According to AK13, AgCuIn₂Se₃S (P1) has a reciprocal of the direction-averaged inverse hole effective mass of 0.479 m_0.
At the mBEEF level, CsTlSnCl₅Br (Imm2) (remark: doubtful) shows a reciprocal of the direction-averaged inverse hole effective mass of 1.744 m_0.